At the r2SCAN meta-GGA level, Sc6IrO12 (R-3) shows a computed band gap E_g of 0.86 eV.
According to HSE06 hybrid DFT, CrAl4 (101) (I4/m) (film thickness 12.1 Å) has a computed band gap E_g of 0.00 eV.
According to HSE06 hybrid DFT, Au2AgIn2Sn (P-4m2) has a computed band gap E_g of 0.00 eV.
At the HSE06 hybrid DFT level, Ag3AuSn4Sb4 (P-43m) shows a computed band gap E_g of 0.00 eV.
At the r2SCAN+SOC level, Rh3Mg2In (P4/mmm) shows a computed band gap E_g of 0.00 eV.
At the HSE06 hybrid DFT level, LuBiO4 (001) (P2/c) (film thickness 8.1 Å) shows a computed band gap E_g of 2.46 eV.
According to r2SCAN meta-GGA, InSiS3 (P-31m) has a computed band gap E_g of 1.81 eV.
At the r2SCAN meta-GGA level, a slab model of the (010) surface of Al2Cu (parent-cubic {110} orientation, thickness of about 8 Å, with replacement of the outermost copper by nickel) shows a computed band gap E_g of 0.00 eV.
At the r2SCAN+rVV10 level, rhombohedral barium bismuth oxide (11-20) (film thickness 6.2 Å) shows a computed band gap E_g of 1.15 eV.
According to DFT (PBEsol), PdNi4 (100) (C2/m) (film thickness 7.2 Å) has a computed band gap E_g of 0.00 eV.
At the HSE06 hybrid DFT level, LaIrIn2 (001) (Cmcm) (film thickness 4.1 Å) shows a computed band gap E_g of 0.00 eV.
At the DFT-LDA level, ScInAlN3 (010) (C2/c) (film thickness 4.7 Å) shows a computed band gap E_g of 0.00 eV.
At the r2SCAN meta-GGA level, WRhPt (100) (Imm2) (film thickness 5.5 Å) shows a computed band gap E_g of 0.00 eV.
According to HSE06 hybrid DFT, W2Co3 (Fdd2) has a computed band gap E_g of 0.00 eV.
At the HSE06 hybrid DFT level, AuInTe2 (001) (I-42m) (film thickness 6.9 Å) shows a computed band gap E_g of 2.29 eV.
According to HISS, TlCdInBr6 (11-20) (P312) (film thickness 7.0 Å) has a computed band gap E_g of 4.49 eV.
At the HSE06 hybrid DFT level, HfZr2NbN4 (110) (P4/mmm) (film thickness 9.0 Å) shows a computed band gap E_g of 0.00 eV.
According to HSE06 hybrid DFT, the (001) surface of CsHg2GaSe4 (I222) (13.7 Å film) has a computed band gap E_g of 2.53 eV.
According to BEEF-vdW, CaGa2Al (Pnma) has a computed band gap E_g of 0.00 eV.
At the HSE12 level, Ag5Cu (010) (Amm2) (film thickness 8.4 Å) shows a computed band gap E_g of 0.00 eV.
According to r2SCAN50, CsKNiCl5 (Imm2) has a computed band gap E_g of 3.15 eV.
At the HSE06+D3 level, a sheet of NbS2Br2 (C2/m) (1 layer) shows a computed band gap E_g of 2.70 eV.
At the HSE06 hybrid DFT level, Zn3P2O8 (P-1) shows a computed band gap E_g of 5.27 eV.
According to HSE06 hybrid DFT, La7YHf6 (Amm2) has a computed band gap E_g of 0.00 eV.
According to HSE06 hybrid DFT, the (110) surface of Fe4PtPd2Ni3 (P4mm) (5.5 Å film) has a computed band gap E_g of 0.00 eV.
According to HISS, RbBeI3 (001) (C2/m) (film thickness 12.0 Å) has a computed band gap E_g of 5.36 eV.
At the HSEsol level, K2BeO2 (P21/c) shows a computed band gap E_g of 4.57 eV.
At the HSE06 hybrid DFT level, Mg2CdHgSe4 (Cm) shows a computed band gap E_g of 1.84 eV.
According to r2SCAN-L, RhPt5 (Cmmm) has a computed band gap E_g of 0.00 eV.
At the HSE06 hybrid DFT level, Cs2RbI3Br6 (C2/m) shows a computed band gap E_g of 3.02 eV.
At the HSE06 hybrid DFT level, a slab model of the (001) surface of RuGaO4 (t_film ≈ 8 Å, surface ∥ parent {101}_tet, Se replacing the outermost O) shows a computed band gap E_g of 0.00 eV.
According to HSE12s, Ni5Cu4 (I4/mmm) has a computed band gap E_g of 0.00 eV.